At the r²SCAN on HSE06 geometries level, Hg on Si's site in α-quartz SiO2 (space group P3221) (charge -1, spin 1/2, about C2 symmetry, nucleus: Si with 4 O at 1.58 to 1.64 Å, 3.38 Å from the atom with the most spin, mean of 2 alike) (remark: the isotropic part lacks core polarization) shows a Fermi-contact hyperfine coupling a for silicon-29 of 7.60 MHz and a ²⁹Si anisotropic HFCC A_aniso (A∥ = A_iso + 2A_aniso) of -1.24 MHz.

At the r²SCAN level, monoclinic (P21/c) Hf0.75Zr0.25O2 with Mg on 3.12% of the cation sites and compensating vacancies on 1.56% of the O sites (stress-free, one quasi-random Hf23Zr8MgO63 cell) shows an average low-frequency dielectric constant at constant strain of 17.8, a smallest principal static relative permittivity, strain-clamped of 15.1, an ε_2^S (static, ε_1^S ≤ ε_2^S ≤ ε_3^S, principal values) of 18.6 and a largest principal static dielectric constant at fixed strain of 19.9.